{"formula": "bare ruthenium (0001) substrate", "case": "band of the Ru-O stretch of O bonded to C and Ru (2 modes per cell) at the reacting site after the step W(CO)6 → W(CO)5* + CO*, cell covering 1.0 square nanometres", "xc": "r2SCAN+rVV10", "remark": "the product may have lower forms", "average bond length for the stretching mode [Å]": 2.207, "interatomic force constant along the bond axis, from the Cartesian Hessian [eV/Å²]": 5.1, "proportion of the band due to the named motion [%]": 41}
{"formula": "α-cristobalite SiO2(101) with 4.9 single silanols per nm²", "case": "band of the antisymmetric C-H stretch of CH3 bonded to In (4 modes per cell) at the reacting site after the step Hf-O-H* + InMe3 → Hf-O-InMe2* + CH4 (earlier: HfCl4 binds at O-H and loses Cl as HCl, then H2O replaces the grafted group's Cl with OH, releasing HCl (three times)), 1.6 nm² cell", "xc": "PBEsol", "remark": "the product may have lower forms", "average bond length for the stretching mode [Å]": 1.101}
{"formula": "β-Si3N4(0001) surface terminated with 6.0 NH2 and 6.0 NH per nm²", "case": "band of the less bonded N-H stretch of hydrogen-bonded NH2 bonded to Hf and Si (one mode per cell) at the reacting site before the step N-H* + N-HfCl3* → (N)2HfCl2* + HCl (earlier: HfCl4 binds at N-H and loses Cl as HCl), cell covering 1.5 square nanometres", "xc": "r2SCAN+rVV10", "average bond length for the stretching mode [Å]": 1.017, "interatomic force constant along the bond axis, from the Cartesian Hessian [eV/Å²]": 39.4, "H···Cl hydrogen-bond length [Å]": 2.51}
{"formula": "dimerized Si(100)-(2×1) slab with one Si–OH and one Si–H bond per dimer (all Si–OH on the same side of the row)", "case": "band of the antisymmetric Hf-O stretch of O bonded to Hf and Si (mixed with the Si-O stretch of O bonded to Hf and Si; one mode per cell) at the reacting site after the step O-H* + O-HfCl3* → (O)2HfCl2* + HCl (earlier: HfCl4 binds at O-H and loses Cl as HCl), cell covering 1.2 square nanometres", "xc": "rev-vdW-DF2", "remark": "the product may have lower forms", "average bond length for the stretching mode [Å]": 1.933}
{"formula": "bare α-Al2O3(0001) slab", "case": "band of the symmetric Mo-F stretch of F bonded to Mo (mixed with the Al-O stretch of O bonded to three Al and Mo; one mode per cell) at the reacting site after the step MoF6 → MoF5* + F*, cell covering 1.4 square nanometres", "xc": "PBEsol", "remark": "the product may have lower forms", "average bond length for the stretching mode [Å]": 1.844}
{"formula": "hydroxylated m-HfO2(-111) with 2.3 terminal and 2.3 bridging OH groups per nm²", "case": "band of the Ta-O stretch of O bonded to Hf and Ta (one mode per cell) at the reacting site after the step O-H* + TaCl5 → O-TaCl4* + HCl, cell covering 1.3 square nanometres", "xc": "PBEsol", "remark": "the product may have lower forms", "average bond length for the stretching mode [Å]": 1.820}
{"formula": "bare molybdenum (110) substrate", "case": "band of the C-H stretch of CH bonded to two C and Co (the higher in wavenumber of 2 such; 3 modes per cell) at the reacting site after the step CoCp(CO)2 → Co(C5H5)(CO)* + CO*, cell covering 1.1 square nanometres", "xc": "rev-vdW-DF2", "remark": "the product may have lower forms", "average bond length for the stretching mode [Å]": 1.089}
{"formula": "bare Ir(111)", "case": "band of the antisymmetric Pt-C stretch of CH3 bonded to Pt (one mode per cell) at the reacting site after the step Pt(MeCp)Me3 → Pt(MeCp)Me2* + Me*, 1.0 nm² cell", "xc": "PBEsol", "remark": "other bonds also changed, which the equation doesn't show; the product may have lower forms", "average bond length for the stretching mode [Å]": 2.086}